Simulation summary

With HSE06, we obtain for SnMn in #191 a theoretical energy gap of 0.0 eV. With HSE06, we obtain for Ag2MgSr in #166 a lowest zone-centre optic mode frequency (negative when imaginary) of 79.92 1/cm. With mBEEF, we obtain for Rb2VCl3F in Immm (remark: not the ground state; doubtful: it includes the strain energy of another functional's geometry) an E_form of -2.3 eV per atom. With vdW-DF3-opt2, we obtain for ZnSc2Zr3 in #123 a density of electronic states g(E) within roughly 0.2 eV on either side of the Fermi level of 1.143 states/eV per atom. Calculations on KCsH2S2 in #6 (+1% biaxial strain in the (100) plane) with HISS yield a theoretical lowest direct bandgap of 4.570 eV. Calculations on IrCdRbH6 in #216 with r2SCAN yield a volume of 12 A^3/atom. Calculations on Sr2AsI in #166 with CHGNet 0.3.0+D3(BJ) (machine-learned potential) yield a volume of 34 A^3/atom. With M05-2X, we obtain for Ga2MnS2O2 in #5 (remark: not the ground state) a magnetic moment per atom of 0.7 μB/atom. With r2SCAN, we obtain for In4P3Sb in Pmm2 a crystallographic density Dx of 5.018 g/cc, a mean nearest-neighbour (NN) spacing of 2.594 angstrom, a unit-cell parameter a of 4.286 angstrom, a unit cell dimension b of 8.589 angstrom, a lattice parameter c of 6.059 angstrom and a mean P–neighbor distance (4 nearest neighbors) of 2.579 angstrom. With WC, we obtain for tetragonal SiS2 in #122 (+3.38% shear strain between [110] and [001]) a theoretical energy gap of 3.1 eV. With MS2, we obtain for RuTaLiSi in #216 a theoretical lowest direct bandgap of 1.675 eV. With SevenNet-0 (machine-learned potential), we obtain for In2LuLa5N2 in #139 a bulk modulus B0 of 73 GPa.